Calculated properties

C24H36N2O6S2 [P-1] | r2SCAN+rVV10 | formation energy -0.30 eV per atom
trigonal zinc indium selenide (ZnIn2Se4) [P3m1] | r2SCAN+rVV10 | nearest neighbours (Zn–Se) 2.41 Å | nearest neighbours (In–Se) 2.56 Å
NiRhPt2 [I4/mmm] | r²SCAN | colour CIELAB (L*) 89 | colour CIELAB (a*) -2 | colour CIELAB (b*) 5 | colour CIELAB (C*) 5
tetragonal intermetallic CaPd4Pt2 [I4/mmm] | r²SCAN | reflectance (450 nm) 53 % | reflectance (550 nm) 56 % | reflectance (633 nm) 61 % | reflectance (650 nm) 62 %